Calculated properties

At the r²SCAN+SOC level, PtRuZr2Sb2 (#122) (remark: The undoped crystal's own electrons and holes change the coefficient by 10 μV/K or more up to 10¹⁸ per cm³ at 900 K, and the second set's often at heavier doping and lower temperature too. Those values hang on the gap, and on giving electrons and holes the same relaxation time. HSE06 gives these bands a gap of 1.59 eV) shows a σ/τ (undoped, 600 K) of 2.3e-05 ×10¹⁸ per Ω m s and a σ/τ (undoped, 900 K) of 0.0036 ×10¹⁸ per Ω m s.
At the r²SCAN level, Be2MgP2 (#164) shows a Fröhlich coupling constant α for electrons of 0.529, an electron polaron binding energy of 27 meV, an effective mass of the electron polaron of 0.36 m_e, a valence-band Fröhlich constant of 0.711, a hole polaron binding energy of 36 meV and a hole-polaron mass m_pol of 0.75 m_e.
According to r²SCAN, BeGeN2 (Pna21) (at 600 K) has a wavenumber below which vibrational modes carry 50% of the heat current of 116 1/cm and a wavenumber below which vibrational modes carry 90% of the heat current of 239 1/cm.
According to r²SCAN+U and HSE06, UPO4Cl (#63) has a high-frequency dielectric constant of 3.53, an ionic contribution to the dielectric constant of 9.84, a refractive index (RI) of 1.88, a birefringence magnitude of 0.203, a reflectance in the transparent region below the gap of 0.093 and a clamped-ion polarisability of 11.9 Å³ per formula unit.
According to HSE06+SOC, Rb3As (P63/mmc) has an intrinsic σ/τ along the a axis at 300 K of 0.0020 ×10¹⁸ per Ω m s, an intrinsic σ/τ along the a axis at 600 K of 0.24 ×10¹⁸ per Ω m s, an intrinsic σ/τ along the a axis at 900 K of 1.3 ×10¹⁸ per Ω m s, an undoped conductivity σ along lattice vector c divided by scattering time τ at 300 K of 0.0028 ×10¹⁸ per Ω m s, an undoped conductivity σ along lattice vector c divided by scattering time τ at 600 K of 0.33 ×10¹⁸ per Ω m s and an undoped conductivity σ along lattice vector c divided by scattering time τ at 900 K of 1.7 ×10¹⁸ per Ω m s.
At the r²SCAN level, erbium hydroxide (#176) shows a one-dimensional rms displacement of Er atoms at 298 K of 0.075 Å, a one-dimensional rms displacement of O atoms at 298 K of 0.093 Å and a one-dimensional rms displacement of H atoms at 298 K of 0.183 Å.
According to r²SCAN, ZnHgS2 (#8) (at a temperature of 300 K) has a median free path of the heat carriers of 10 nm, a median phonon group velocity (heat-carrying modes) of 1.8 km s⁻¹ and a median lifetime of heat-carrying phonons of 5.9 ps.
At the r²SCAN level, Sc2Ba3TeO9 (#186) shows a computed direct gap Eg^dir of 3.98 eV and a computed Eg (with SOC) of 3.98 eV.
According to r²SCAN+SOC, RhBiS (#198) (remark: The undoped crystal's own electrons and holes change the coefficient by 10 μV/K or more up to 10¹⁹ per cm³ at 600 K and up to 10²⁰ at 900 K, and the second set's often at heavier doping and lower temperature too. Those values hang on the gap, and on giving electrons and holes the same relaxation time. r2SCAN usually makes a gap too narrow. HSE06 gives these bands a gap of 0.74 eV) has a carrier concentration n = p in the undoped material at 300 K of 1.2e+16 cm⁻³, a carrier concentration n = p in the undoped material at 600 K of 3.2e+18 cm⁻³ and a carrier concentration n = p in the undoped material at 900 K of 2.8e+19 cm⁻³.
At the r²SCAN level, gamma-tellurium dioxide shows a C11 of 59.0 GPa, a C12 of 6.6 GPa, a C13 of 8.4 GPa, a C22 of 56.3 GPa, a C23 of 26.7 GPa and a C33 of 51.1 GPa.
At the r²SCAN level, ZnGeAsP (Cc) shows a frequency of the most intense IR-active phonon of 341 1/cm, an integrated IR intensity (strongest peak) of 142 km/mol, a sum of infrared (IR) band intensities of 785 km/mol and a highest longitudinal-optic (LO) polar mode frequency of 385 1/cm.
According to r²SCAN, silica (#9) (remark: signs depend on the cell's orientation) has an electro-optic coefficient r42 of 0.12 pm/V, an electro-optic coefficient r51 of -0.10 pm/V, an electro-optic coefficient r13 of -0.10 pm/V and an electro-optic coefficient r33 of -0.01 pm/V.
At the r²SCAN+rVV10 level, BaSe2F10 (#15) (remark: without LO-TO splitting) shows a highest phonon wavenumber at q = 0 (without LO–TO splitting) of 650 1/cm.
According to r²SCAN, RhZrAs (#216) (at a temperature of 300 K) has a 100 × F_cubic/F_harmonic at classical thermal displacements of 13, a percentage contribution of four-phonon processes to the scattering of heat-carrying phonons of 7 and a coherences' conductivity κC as a percentage of total lattice thermal conductivity of 0.00.
According to r²SCAN+SOC, holes in Ag2BaSiTe3Se (#1) (remark: The undoped crystal's own electrons and holes change the coefficient by 10 μV/K or more up to 10¹⁹ per cm³ at 600 K and up to 10¹⁹ at 900 K, and the second set's often at heavier doping and lower temperature too. Those values hang on the gap, and on giving electrons and holes the same relaxation time. r2SCAN usually makes a gap too narrow. HSE06 gives these bands a gap of 0.55 eV) has a S (300 K, doping 1e+18 cm⁻³) of 355 μV/K, a S (300 K, doping 1e+19 cm⁻³) of 175 μV/K and a S (300 K, doping 1e+20 cm⁻³) of 50 μV/K.
At the r²SCAN level, IrSnCuS4 (#74) shows a r.m.s. amplitude of vibration of iridium parallel to the a axis at 298 K of 0.062 Å, an rms vibrational amplitude of Ir in the b direction at 298 K of 0.057 Å, a 298 K rms displacement ⟨u_c²⟩^(1/2) of iridium atoms of 0.060 Å, a r.m.s. amplitude of vibration of sulfur parallel to the a axis at 298 K of 0.076 Å, an rms vibrational amplitude of S in the b direction at 298 K of 0.072 Å and a 298 K rms displacement ⟨u_c²⟩^(1/2) of sulfur atoms of 0.072 Å.